Simulation summary

[r²SCAN, from the optical spectrum] tetragonal BaMg2Cd2 [P4/nmm]: free-carrier plasma energy = 4.66 eV
[r²SCAN, from the optical spectrum] SrPtAs [I41md]: free-carrier plasma energy = 3.63 eV
[r²SCAN, from the optical spectrum] hexagonal Li2IrF [P63/mmc]: free-carrier plasma energy = 5.71 eV
[PBEsol, from the optical spectrum] hexagonal HfCo3B2 [P6/mmm], wavelength: 633, thickness: 10: free-carrier plasma energy = 4.52 eV